Simulation summary

According to r2SCAN with HSE06 band edges, chromium at an interstitial site in ferroelectric orthorhombic HfO$_2$ (remark: a lower state may be missing; a charge may not be stable; such peaks were too low in GaN) has a vertical emission energy for radiative hole capture by the +2 state of 2.55 eV.
According to r2SCAN with HSE06 band edges, titanium at an interstitial site in α-Si$_3$N$_4$ (P31c) (remark: a lower state may be missing; such peaks were too low in GaN) has a vertical emission energy for radiative hole capture by the +1 state of 3.05 eV.
According to r2SCAN with HSE06 band edges, a gold atom occupying a carbon lattice site in beta-SiC (remark: an unsure finite-size correction; such peaks were too low in GaN) has a vertical emission energy for radiative hole capture by the +2 state of 1.04 eV.
At the r2SCAN with HSE06 band edges level, silicon at an interstitial site in ordered Hf$_{0.5}$Zr$_{0.5}$O$_2$ (P2$_1$) (an ordered alloy) (remark: a lower state may be missing; such peaks were too low in GaN) shows a vertical emission energy for radiative hole capture by the +2 state of 1.77 eV.
At the r2SCAN with HSE06 band edges level, Mn on Zr's site in ZrO2 (Pca21) (remark: such peaks were too low in GaN; this method missed its lab check on levels) shows a vertical emission energy for radiative hole capture by the -2 state of 1.87 eV.
According to r2SCAN with HSE06 band edges, a tungsten atom occupying an aluminum lattice site in Al$_7$BN$_8$ (Cm) (an ordered alloy, on the 4b site with 4 N neighbours at a mean 1.90 Å) (remark: such peaks were too low in GaN) has a vertical emission energy for radiative hole capture by the +1 state of 1.63 eV.